First-principles data

beta-Si3N4 (space group P63/m), S on N's site, 2c (on the threefold axis) N site, charge -1, no free-carrier scattering, 1e20 defects/cm³, averaged over directions by r2SCAN + T-matrix and Boltzmann transport (remark: this method missed its lab check on dopants that give free carriers; the defect's scattering is probably a little low; this method makes the pure crystal's conductivity far too high) -> 300 K thermal resistivity rise due to defects 4.8 m K/kW